Formula; Symmetry; Case; Method; Lattice constant a [Å]; Lattice constant c [Å]; Mean distance from the doped site to its 12 nearest neighbours [Å]; Change in volume per atom [%]
Zr3AlC2 MAX phase; P63/mmc; gallium-on-aluminum substitution, 1/6 substitution; r2SCAN; 3.336; 19.87; 3.187; -0.261